First-principles data

formula  space group  system  method  remark  shortest wavelength at which a waveguide's dispersion is anomalous [nm]
N2O3Zr3  #63  -  MPB, on r2SCAN with the gap of HSE06  -  652
orthorhombic germanium(II) sulfide  #62  -  r2SCAN+D4 with the gap of HSE06  the shortest wavelength that was tried  805
SrCaSn2O6  Pmmn  -  MPB, on r2SCAN with the gap of HSE06  -  605
Al2N4SiZn  #31  -  MPB, on r2SCAN with the gap of HSE06  -  542
GaLu3Mg2O12Ti2  #142  gap: G0W0  MPB, on r2SCAN with the gap of G₀W₀@r2SCAN  -  539
BaO5Sr2Ti  #130  -  MPB, on r2SCAN with the gap of HSE06  -  643
LaMg5S11Sb9Se9  #1  gap: HSE06  MPB, on r2SCAN with the gap of HSE06  -  796
orthorhombic lithium indium disulfide  -  -  MPB, on r2SCAN with the gap of HSE06  -  771
thorium(IV) silicate  #14  -  MPB, on r2SCAN with the gap of HSE06  -  514
Mg2P2Se6  #163  -  MPB, on r2SCAN with the gap of HSE06  -  655
Li2CdTe2  P3m1  -  MPB, on r2SCAN+rVV10 with the gap of HSE06  -  883
Al6O20SiTe3  #65  -  MPB, on r2SCAN with the gap of HSE06  -  547
kyawthuite (bismuth antimonate)  #15  -  MPB, on r2SCAN+rVV10 with the gap of HSE06  -  590
Ac2AlO6Sc  #12  -  MPB, on r2SCAN with the gap of HSE06  -  523
zinc-blende BeS  F-43m  -  MPB, on r2SCAN+rVV10 with the gap of HSE06  -  540
As3B21BeSi3  #1  -  MPB, on r2SCAN+rVV10 with the gap of HSE06  the shortest wavelength that was tried  608